Calculated properties

Task: estimate the vdW-DF-cx result for In4GaN4As [I-4m2, no. 119].
Answer: density of states within about 0.2 eV of the Fermi level 0.132 states/eV per atom

Task: estimate the LDA result for Y7Ir2Te2 [Imm2] (+1.5% biaxial strain in the (010) plane).
Answer: density of states within about 0.4 eV of the Fermi level 0.851 states/eV per atom